First-principles data

We ran r2SCAN on Ar trapped at a vacancy of Ti in TiN (Fm-3m) (Ar next to 6 N and 12 Ti) (remark: not checked against measurements; the small cell strains the interstitial, raising its energy) and found that its binding energy Eb between the vacancy and the Ar interstitial (zero-point vibrations omitted, positive if binding is favourable) is 6.59 eV and its interstitial Ar–vacancy binding energy including zero-point energy (positive = attractive) is 6.59 eV.